Calculated properties

1. KCu2As2 (I4/mmm): PET-OMat-S (machine-learned potential) lowest optical phonon at the zone centre (negative if imaginary) 25.32 cm⁻¹
2. Sm₂ZnIn (P4/mmm, tetragonal): HSE06 (remark: doubtful: the cells may be in different spin or electronic states, so their differences needn't come from the stated change) lowest optical phonon at the zone centre (negative if imaginary) -94.99 cm⁻¹